DFT results

Crystal, Symmetry, Case, Functional, DOS within ~0.4 eV of EF [states/eV per atom]
ScGaSb2, "R-3m, rhombohedral", -, PW91, 0.637
ordered Ta0.5Nb0.5C, "C2/m, monoclinic", "Mo_Nb defect, Mo doping level: 12.5%", WC, 0.336